First-principles data

formula & space group & method & density of states within about 0.4 eV of the Fermi energy [states/eV per atom] \\
\hline
RhSn2 & I4/mcm, No. 140 & mBEEF & 0.382 \\